Calculated properties

Crystal & Symmetry & Case & Functional & Remark & Result \\
\hline
ZrNbMo & Imma, No. 74 & neutral Nb antisite on the Zr site, pure-element reservoirs, 36-atom supercell & HSE & doubtful: it includes the strain energy of another functional's geometry & formation energy 0.24 eV \\
Sr8Pd5Au & I-4, No. 82 & neutral Au antisite on the Pd site (site 2 of 2), calculated in a cell of 28 atoms & r²SCAN & - & mean outward shift of the defect site's first shell of neighbours 0.035 Å; largest shift of a host atom 0.059 Å \\